Computed values

formula & space group & case & theory & remark & result \\
\hline
h-BN & P63/mmc & +1.2% shear strain between [11-20] and [0001] & r2SCAN+rVV10 & - & mean distance to the nearest neighbour 1.444 Å; shortest distance from B to its first shell of neighbours 1.444 Å; longest distance from B to its first shell of neighbours 1.444 Å \\
ordered Mg$_{0.4}$Cd$_{0.6}$S & Imm2 & +2% biaxial strain in (100), no Poisson relaxation & PBEsol & - & calculated band gap 1.5 eV \\
ordered Hf$_{0.75}$Zr$_{0.25}$GeSb & I4mm & under 4 GPa pressure & MS1 & - & volume 20 Å³/atom \\
InP (indium monophosphide) & - & shear strain of +1.8% between the [001] and [110] directions & r²SCAN & - & lowest optical phonon at the zone centre (negative if imaginary) 294.1 cm⁻¹ \\
Pt$_2$HfS$_3$Se$_3$ & P3m1 & - & r2SCAN+D3(BJ) & - & lowest optical phonon at the zone centre (negative if imaginary) 23.13 cm⁻¹ \\
CaBa4Se3S2 & Cm & - & HSE06 & - & calculated smallest direct gap 3.064 eV \\
Y$_2$H$_2$SeS$_3$ & Pm & +1.5% strain along the [010] axis, no transverse cell relaxation & optB88-vdW & - & calculated smallest direct gap 2.216 eV \\
Pb2CdS3 & P-3m1 & - & r²SCAN & without LO-TO splitting & top optical phonon 251 cm-1 \\
Y$_4$Lu & I4/m & - & PET-OMAD-S (machine-learned potential) & without LO-TO splitting & top optical phonon 129 cm-1 \\
MgInAlO4 & R3m & +2% uniaxial strain along [0001] & PBEsol & - & volume 11 Å³/atom \\
PdGa & Pm-3m & - & PBEsol & - & density of states within about 0.4 eV of the Fermi level 0.347 states/eV per atom; highest zone-centre vibration of the computed cell 194.7 cm⁻¹ \\
WGe2 & I4/mmm & +0.5% uniaxial strain along [110] & PBEsol & - & density of states within about 0.2 eV of the Fermi level 0.283 states/eV per atom; mean Fermi velocity 4.544 10⁵ m/s; energy relative to the unstrained cell 0.444 meV/atom; uniaxial stress, positive in tension 1.954 GPa \\
Ta2MoSe4Te2 & P3m1 & -3.6% uniaxial strain along [11-20], other dimensions held & LDA & - & density of states within about 0.2 eV of the Fermi level 0.622 states/eV per atom \\
MgAgAlTe3 & Cm & - & PBEsol & without LO-TO splitting & top optical phonon 326 cm-1 \\
TlSe-type In$_{0.5}$Ga$_{0.5}$Te & - & under 1 GPa pressure & HSE06 & - & volume 29 Å³/atom \\
ordered Mg$_{0.5}$Cd$_{0.5}$PtIn & P$\bar{4}$m2 & - & MGGAC & - & density of states within about 0.4 eV of the Fermi level 0.415 states/eV per atom \\